The (001) facet of PdNi5 [P2/m] (18.3 Å thick film) was studied in GGA-PBEsol, where its E_surf equals 2.4 J/m².
Within TPSS, the (110) facet of tetragonal rutile SnO2 (6.8 Å thick film) is found to have a calculated energy gap of 1.4 eV. In the lab, SnO2 (P42/mnm) shows a band gap of 3.7 eV (n-type).
Within GGA-PBE, the (100) facet of PdNiSi2 [Pmn21] (10.2 Å thick film) (remark: doubtful: it includes the strain energy of another functional's geometry) is found to have an E_surf of 1.5 J/m².
Within MACE-MPA-0 (machine-learned potential), ZnCd3SSeTe2 [Pmm2] is found to have a polycrystalline shear wave velocity of 1.723 km s⁻¹ and a Debye temperature derived from elastic moduli of 184.3 K.
HfIr3 [Pm-3m] was studied in r²SCAN, where its density of states N(E) averaged over approximately EF ± 0.4 eV equals 0.709 states/eV per atom.
Within HSE06@PBE, the (11-20) facet of delafossite AgAlO2 [R-3m] (5.8 Å thick film) is found to have a calculated direct gap Eg,dir of 2.838 eV.
The (0001) surface of GeSb2Te4 [R-3m] (12.9 Å film) was studied in GGA-PBE, where its electron affinity χ equals 3.9 eV.
Within BLYP, a two-dimensional crystal of HfSnN2Cl2 is found to have an electron affinity χ of 5.6 eV.